Computed values

formula, space group, method, remark, magnetic moment per atom [μ_B/atom]
La3Rh2Pt, #15, r2SCAN, -, 0.00
CsRbRuO4, Pnma, r2SCAN, the magnetic order is undecided, 0.29
CrGa5, #2, r2SCAN, -, 0.00
BaAgO2, #123, HSE06, -, 0.00
Fe4Ni2Pt, #65, r2SCAN, -, 1.91
Au2Si3Bi, P21/m, r2SCAN, -, 0.00
YAl3S6, #166, r2SCAN+rVV10, the magnetic order is undecided, 0.04
BaTcO3, #186, r2SCAN, -, 0.00
Rb2SrBeH6, #225, r2SCAN, -, 0.00
AgZn2InSe4, #121, r2SCAN+rVV10, -, 0.00
CaY4ON4, #87, r2SCAN, -, 0.00
PdTe2, #164, r2SCAN, -, 0.00
Y2Ni2O5, #4, r2SCAN+U, -, 0.00
ZnWSiN4, #4, r2SCAN, -, 0.00
ScAl3C3, #62, r2SCAN, -, 0.00
NiIn2SnO6, #14, r2SCAN+U, -, 0.00
BaCo4RuO7, #9, r2SCAN+U, the magnetic order is undecided, 0.31
CuCr4VOS7, R3m, r2SCAN, -, 1.00
MoSe, #166, r2SCAN+rVV10, -, 0.00
GeMoO5, #14, r2SCAN+rVV10, -, 0.00
Co13Pt3, #160, r2SCAN, -, 1.60
Ca2Mg2OF6, #227, r2SCAN, -, 0.00
CuMg2InSe4, #8, r2SCAN+rVV10, -, 0.00
NiTaN2, #12, r2SCAN, the magnetic order is undecided, 0.00
Li23PdTe12, P-4m2, r2SCAN, -, 0.00
ZnGa(CN2)N, #186, r2SCAN+rVV10, -, 0.00
NaSr5Ti4V2N12, P4mm, r2SCAN, -, 0.00
Pd3Ge2O5, P2/c, r2SCAN, the magnetic order is undecided, 0.08
RuWO5, #9, r2SCAN+rVV10, -, 0.00
Li3Fe2IrAs3, #59, r2SCAN, -, 0.00
Gd2Zn2O5, #166, r2SCAN, -, 0.00
Mn3Co2Si, Fd-3m, r2SCAN, -, 0.06